Task: estimate the r2SCAN-D4//ωB97X-D3(BJ) result for the gas-phase ion-pair formation e⁻ + SeH(OSiMe3) → SeH⁻ + OSiMe3⁺ (rearranged) + e⁻ (remark: not checked against measurements).
Answer: thermochemical onset at 0 K 6.53 eV

Q: What does CCSD(T)//ωB97X-D3(BJ) give for the gas-phase dissociative ionization e⁻ + TiCp(NH2)2 → Ti(NH2)2 + Cp⁺ + 2 e⁻ (remark: not checked against measurements)?
A: The thermochemical onset at 0 K is 12.89 eV.

Task: estimate the r2SCAN-D4//ωB97X-D3(BJ) result for the gas-phase dissociative electron attachment e⁻ + MgCp(OtBu) → MgCp⁻ + OtBu (remark: not checked against measurements).
Answer: thermochemical onset at 0 K 3.18 eV

Task: estimate the PBE0-D3(BJ)//ωB97X-D3(BJ) result for the gas-phase dissociative ionization e⁻ + PMe2(tBu) → PMe(tBu)⁺ + CH3 + 2 e⁻ (remark: not checked against measurements).
Answer: thermochemical onset at 0 K 10.27 eV

Q: What does CCSD(T)//ωB97X-D3(BJ) give for the Ni(CO)⁺ + PF3⁻ channel in the electron-impact ion-pair dissociation of gas-phase Ni(CO)(PF3) (remark: not checked against measurements; some of this molecule's thresholds have a large triples correction)?
A: The thermochemical onset at 0 K is 9.87 eV.

Q: What does B2GP-PLYP-D3(BJ)//ωB97X-D3(BJ) give for the gas-phase ion-pair formation e⁻ + PH2(hmds) → PH(hmds)⁺ + H⁻ + e⁻ (hmds: bis(trimethylsilyl)amido) (remark: not checked against measurements)?
A: The thermochemical onset at 0 K is 8.96 eV.

Q: What does CCSD(T)//ωB97X-D3(BJ) give for the gas-phase ion-pair formation e⁻ + HfCl2(NMe2) → HfCl2⁻ + NMe2⁺ (rearranged) + e⁻ (remark: not checked against measurements)?
A: The thermochemical onset at 0 K is 8.49 eV.

Q: What does PBE0-D3(BJ)//ωB97X-D3(BJ) give for the gas-phase ion-pair formation e⁻ + P(SiMe3)Cl2 → PCl2⁻ + SiMe3⁺ + e⁻ (remark: not checked against measurements)?
A: The thermochemical onset at 0 K is 7.57 eV.

Q: What does CCSD(T)//ωB97X-D3(BJ) give for the gas-phase dissociative electron attachment e⁻ + SeMe(tBu) → SeMe⁻ + tBu (remark: not checked against measurements)?
A: The thermochemical onset at 0 K is 0.82 eV.

Q: What does CCSD(T)//ωB97X-D3(BJ) give for the gas-phase dissociative electron attachment e⁻ + InCl(NEt2) → In(NEt2) + Cl⁻ (remark: not checked against measurements)?
A: The thermochemical onset at 0 K is -1.21 eV.

Task: estimate the r2SCAN-D4//ωB97X-D3(BJ) result for the gas-phase dissociative electron attachment e⁻ + SiF3(hmds) → SiF2(hmds) + F⁻ (hmds: bis(trimethylsilyl)amido) (remark: not checked against measurements).
Answer: thermochemical onset at 0 K 3.58 eV

Task: estimate the CCSD(T)//ωB97X-D3(BJ) result for the gas-phase ion-pair formation e⁻ + Sb(SiMe3)Cl2 → SbCl2⁻ + SiMe3⁺ + e⁻ (remark: not checked against measurements; a ground state's spin is unsure).
Answer: thermochemical onset at 0 K 6.91 eV

Task: estimate the r2SCAN-D4//ωB97X-D3(BJ) result for the gas-phase dissociative ionization e⁻ + SiI(NMe2)2 → SiI(NMe2) + NMe2⁺ (rearranged) + 2 e⁻ (remark: not checked against measurements).
Answer: thermochemical onset at 0 K 8.03 eV

Q: What does ωB97M-V//ωB97X-D3(BJ) give for the gas-phase dissociative electron attachment e⁻ + RuH(iPr-amd)(CO)2 → RuH(iPr-amd)(CO)⁻ + CO (iPr-amd: N,N'-diisopropylacetamidinato) (remark: not checked against measurements)?
A: The thermochemical onset at 0 K is 0.63 eV.

Q: What does r2SCAN-D4//ωB97X-D3(BJ) give for gas-phase electron-impact dissociative ionization of Co(CO)2(NO)·py to Co(CO)2(NO)⁺ + neutral pyridine, with 2 electrons outgoing (py: pyridine) (remark: not checked against measurements)?
A: The thermochemical onset at 0 K is 9.40 eV.

Task: estimate the PBE0-D3(BJ)//ωB97X-D3(BJ) result for the gas-phase dissociative electron attachment e⁻ + Hf(OMe)3(OSiMe3) → Hf(OMe)3⁻ + OSiMe3 (remark: not checked against measurements).
Answer: thermochemical onset at 0 K 5.49 eV

Q: What does PBE0-D3(BJ)//ωB97X-D3(BJ) give for the gas-phase dissociative electron attachment e⁻ + YCl2(OtBu) → YCl2 + OtBu⁻ (remark: not checked against measurements)?
A: The thermochemical onset at 0 K is 3.32 eV.

Q: What does PBE0-D3(BJ)//ωB97X-D3(BJ) give for the gas-phase dissociative electron attachment e⁻ + Mg(iPr)2 → Mg(iPr)⁻ + iPr (remark: not checked against measurements)?
A: The thermochemical onset at 0 K is 1.01 eV.

Q: What does B2GP-PLYP-D3(BJ)//ωB97X-D3(BJ) give for the gas-phase dissociative ionization e⁻ + LaH(tBu)2 → LaH(tBu) + tBu⁺ + 2 e⁻ (remark: not checked against measurements)?
A: The thermochemical onset at 0 K is 9.19 eV.

Q: What does ωB97M-V//ωB97X-D3(BJ) give for the gas-phase DEA channel TiCl4(thf) + e⁻ → TiCl4⁻ + THF (thf: tetrahydrofuran) (remark: not checked against measurements)?
A: The thermochemical onset at 0 K is -2.49 eV.

Q: What does B2GP-PLYP-D3(BJ)//ωB97X-D3(BJ) give for the gas-phase dissociative electron attachment e⁻ + AsH(NEtMe)2 → As(NEtMe)2 + H⁻ (remark: not checked against measurements)?
A: The thermochemical onset at 0 K is 2.28 eV.

Q: What does PBE0-D3(BJ)//ωB97X-D3(BJ) give for the gas-phase dissociative electron attachment e⁻ + TeH(hmds) → TeH⁻ + hmds (hmds: bis(trimethylsilyl)amido) (remark: not checked against measurements)?
A: The thermochemical onset at 0 K is 0.27 eV.

Task: estimate the B2GP-PLYP-D3(BJ)//ωB97X-D3(BJ) result for the gas-phase dissociative electron attachment e⁻ + MgCl(NEtMe) → Mg(NEtMe)⁻ + Cl (remark: not checked against measurements).
Answer: thermochemical onset at 0 K 3.78 eV

Q: What does CCSD(T)//ωB97X-D3(BJ) give for the gas-phase dissociative electron attachment e⁻ + ZnMe(OAc) → ZnMe + OAc⁻ (remark: not checked against measurements)?
A: The thermochemical onset at 0 K is 1.55 eV.